trigonal Si₂C₂H [#164]
functional: HSE06
computed E_gap: 2.55 eV

tetragonal Zr₂O₂SeS [#129]
functional: r²SCAN+rVV10
V/N: 15.3 Å³/atom

TaIrGe [F-43m], (111) surface
functional: r2SCAN
remark: may be polar
surface energy: 2.25 J/m2

orthorhombic La₂SnBi [#63]
functional: r²SCAN+rVV10
V/N: 34.3 Å³/atom

triclinic AgBi₄ReO₁₀ [#2]
functional: HSE06
remark: with spin-orbit coupling
energy relative to competing phases: 103 meV atom⁻¹

orthorhombic Tc₂NiRu [#63], neutral vacant Ni site
functional: r2SCAN
total magnetic moment change ΔM upon vacancy formation: 0.00 μB

Ti2MoHg [Fm-3m]
functional: r²SCAN+rVV10
compression modulus: 164 GPa

tetragonal DyPaO₄ [#141]
functional: the RPA on formation and cohesion (on r²SCAN's orbitals)
formation energy in the random phase approximation: -4.03 eV per atom

Zr5Pb2B8 [P-6m2]
functional: r2SCAN
mean surface energy of the equilibrium morphology: 0.64 J/m2
percentage area of the main crystallographic form in the equilibrium habit: 81 %
flatness of the equilibrium crystal habit: 8
Wulff shape elongation: 1
particle sphericity from the Wulff construction: 0.49

RbKVSeO5F [P21/c]
functional: r2SCAN
energy gain upon hole self-trapping: 1.00 eV
self-trapped hole level depth: 2.58 eV

ThPI [R-3m], Si on P's site
functional: the study of a defect (r²SCAN+rVV10, against HSE06's band edges)
mid-gap defect formation energy in the most favourable chemical-potential limit: 1.66 eV

KTlSn2O3 [P213]
functional: r2SCAN
mass density: 5.81 g/cc
atomization energy per atom: 3.87 eV per atom

trigonal La₃Be₂B₄ [#164]
functional: r²SCAN+rVV10
enthalpy of formation: -0.05 eV per atom

tetragonal Ca₃GeSe₃S [#82]
functional: G0W0 with spin-orbit coupling
computed E_gap: 2.18 eV

orthorhombic Nb₁₄S₅ [#62], (100) facet
functional: r2SCAN
remark: on (100), with the saddle 0.44 eV below the gas
dissociative adsorption barrier of gas-phase H₂ (r2SCAN): 0 eV

K2PtP2 [Cmcm]
functional: HSE06
computed E_gap: 1.18 eV

triclinic Ba₄Ti₁₁O₂₆ [#1]
functional: r²SCAN+rVV10
enthalpy of formation: -3.42 eV per atom

cubic Ce₃CmO₈ [#221]
functional: HSE06
computed E_gap: 1.74 eV

tetragonal Zr₂OsPd₂Cd₂ [#139], (001) facet, slab: large
functional: r2SCAN
CO adsorption energy (r2SCAN): -0.21 eV

triclinic Li₃Y₇Ge₂S₈ [#1], (210) facet
functional: r2SCAN
surface energy: 0.63 J/m2

rhombohedral MgGeS₂ [#166]
functional: r2SCAN
enthalpy of formation: -0.85 eV per atom

monoclinic AlWO₄ [#12], (111̄) facet
functional: r²SCAN+U
surface energy: 1.64 J/m2

orthorhombic Li₃AlSb₂ [#64]
functional: r²SCAN+rVV10
enthalpy of formation: -0.59 eV per atom

trigonal Ca₃Ga₃Ge₂SbO₁₄ [#150]
functional: PBEsol
V/N: 12.6 Å³/atom

rhombohedral Mg₂₄PN₁₅ [#148]
functional: r²SCANh
V/N: 12.6 Å³/atom

monoclinic FeAl(AsO₄)₂ [#5]
functional: r²SCAN+U
enthalpy of formation: -1.88 eV per atom

rhombohedral CuTiS₂ [#160]
functional: r2SCAN
remark: the magnetic order is undecided
largest atom-resolved magnetic moment: 0.18 μB
net magnetization: 0.04 T
magnetic energy difference ΔE = E_other − E_FM (lowest-energy other order): 0.0 meV per magnetic atom

cubic CdSc₂Te₄ [#227]
functional: r²SCAN+rVV10
compression modulus: 51 GPa

cubic Na₇O₂(PO₄) [#198]
functional: r2SCAN
magnetic moment per atom: 0.00 μB/atom

cubic Ge₃N₄ (germanium(IV) nitride) [#220]
functional: r2SCAN
modulus of rigidity (G): 112 GPa
E: 284 GPa
measured: Ge3N4 (γ, spinel, Fd-3m): shear modulus 141 GPa (nanoindentation)

NdTaO4 [C2/c]
functional: HSE06
remark: 4f levels left out
computed min. direct gap: 5.83 eV

cubic Cs₂HfTa₃O₉F₃ [#215]
functional: HSE06
computed min. direct gap: 5.54 eV